Simulation summary

When MnRu2Co [I4/mmm] is calculated with SevenNet-l3i5 (machine-learned potential) (remark: not the ground state; without LO-TO splitting), the maximum zone-center phonon frequency (no LO-TO splitting) is 253 cm^-1.

We ran EAM (force field) on Ti4CuAl [P4/mmm, no. 123] (remark: without LO-TO splitting) and found that its maximum zone-center phonon frequency (no LO-TO splitting) is 284 cm^-1.